Q: What does r2SCAN+rVV10 give for KAgCd2Br6 in C2/c?
A: The heat of formation is -1.03 eV per atom.

Task: estimate the r²SCAN result for NbPdPt in Cmcm.
Answer: heat of formation -0.65 eV per atom

Task: estimate the r²SCAN result for Sr$_2$IO$_5$ in C2, monoclinic.
Answer: heat of formation -1.81 eV per atom

Task: estimate the r²SCAN result for SnMgLa$_2$N in P4/mmm, tetragonal.
Answer: heat of formation -0.98 eV per atom

Task: estimate the r2SCAN+rVV10 result for VCs$_2$Se$_3$ in Cmcm, orthorhombic.
Answer: heat of formation -1.28 eV per atom

Q: What does r²SCAN give for AgNb3O8 in Cm?
A: The heat of formation is -2.49 eV per atom.

Q: What does r²SCAN give for BiInPt in F$\bar{4}$3m, cubic?
A: The heat of formation is -0.36 eV per atom.

Task: estimate the r2SCAN+rVV10 result for C4H8CdO6 in P21/c.
Answer: heat of formation -0.88 eV per atom

Q: What does r²SCAN give for WNi3 in Pmmn?
A: The heat of formation is -0.07 eV per atom.

Q: What does r²SCAN give for Sr4GdBiO8 in P2/m?
A: The heat of formation is -2.68 eV per atom.

Task: estimate the r²SCAN result for In$_2$Sr$_2$Ba in P4/mbm, tetragonal.
Answer: heat of formation -0.43 eV per atom

Q: What does r2SCAN+rVV10 give for TaSnCsS$_5$ in P$\bar{1}$, triclinic?
A: The heat of formation is -1.01 eV per atom.

Task: estimate the r2SCAN+rVV10 result for Mg$_3$Rb$_2$Cl$_8$ in C2/m, monoclinic.
Answer: heat of formation -2.25 eV per atom

Task: estimate the r²SCAN result for Pd$_2$SrSbAs in I4/mmm, tetragonal.
Answer: heat of formation -0.83 eV per atom

Task: estimate the r²SCAN result for Ba2AgSn3 in Fmmm.
Answer: heat of formation -0.67 eV per atom

Task: estimate the r²SCAN result for Sn$_2$Au$_8$Pd in Immm, orthorhombic.
Answer: heat of formation -0.04 eV per atom

Q: What does r2SCAN+rVV10 give for KBrCl$_3$ in P1, triclinic?
A: The heat of formation is -1.02 eV per atom.

Task: estimate the r2SCAN+rVV10 result for Bi$_4$Sr$_8$OF$_2$ in I4/mmm, tetragonal.
Answer: heat of formation -2.03 eV per atom

Q: What does r²SCAN give for RuCuSn4 in I4/mcm?
A: The heat of formation is -0.04 eV per atom.

Task: estimate the r²SCAN result for WV in P2$_1$/m, monoclinic.
Answer: heat of formation -0.07 eV per atom

Task: estimate the r²SCAN result for Ba$_2$B$_{10}$O$_{17}$ in P$\bar{1}$, triclinic.
Answer: heat of formation -2.77 eV per atom

Q: What does r²SCAN give for NiCo$_4$Ti$_5$ in P4/mmm, tetragonal?
A: The heat of formation is -0.39 eV per atom.

Q: What does r²SCAN give for FeZr$_2$P$_2$ in C2/m, monoclinic?
A: The heat of formation is -1.17 eV per atom.

Task: estimate the r²SCAN result for AuHf$_3$N in Pm$\bar{3}$m, cubic.
Answer: heat of formation -1.01 eV per atom

Q: What does r²SCAN give for Y2FeGe4 in Amm2?
A: The heat of formation is -0.58 eV per atom.

Task: estimate the r²SCAN result for Ta2VRu5 in Pbam.
Answer: heat of formation -0.38 eV per atom

Task: estimate the r²SCAN result for Hf2SnP in R3m.
Answer: heat of formation -0.86 eV per atom

Q: What does r2SCAN+rVV10 give for CsTlCuCl4 in P21/m?
A: The heat of formation is -1.37 eV per atom.

Task: estimate the r²SCAN result for HoPtAl in Pnma.
Answer: heat of formation -1.27 eV per atom

Task: estimate the r2SCAN+U result for USrKCl$_6$ in P$\bar{3}$1c, trigonal.
Answer: heat of formation -2.43 eV per atom

Task: estimate the r²SCAN result for AlPt$_2$SrSi in I$\bar{4}$m2, tetragonal.
Answer: heat of formation -0.99 eV per atom

Q: What does r²SCAN give for Ca2Pt2Cd in Immm?
A: The heat of formation is -0.89 eV per atom.